DFT results

Crystal & Space group & System & Method & Result \\
\hline
ordered Ga0.5Al0.5N & Cm & -0.5% [010] uniaxial strain & DFT-LDA & computed E_g^dir 3.075 eV \\
elemental chromium & Fm-3m & - & DFT (PBE) & electronic DOS in a window of about ±0.2 eV centered on the Fermi energy 1.857 states/eV per atom; average Fermi velocity 3.118 10⁵ m/s; energy relative to bcc 398.3 meV atom⁻¹ \\
Ga2Al2N3As & Pm & +2% strain along [100], no Poisson relaxation & DFT (PBE) & electronic DOS in a window of about ±0.2 eV centered on the Fermi energy 0.066 states/eV per atom \\
CdMn3Se4 & P3m1 & +2.4% biaxial strain in the (0001) plane & optB86b-vdW+U & computed band-gap energy 0.73 eV \\